1. Fe2ScB2C [I4/mmm]: r²SCAN 2p orbital population per C atom (occupied states) 3.4, occupied C 2p band centre relative to EF -5.10 eV
2. Y8Ge3PSe3 [R-3m]: r2SCAN+rVV10 4d orbital population per Y atom (occupied states) 2.0, occupied Y 4d band centre relative to EF -2.66 eV, 4s orbital population per Ge atom (occupied states) 1.3, occupied Ge 4s band centre relative to EF -8.15 eV, 4p orbital population per Ge atom (occupied states) 3.3, occupied Ge 4p band centre relative to EF -1.69 eV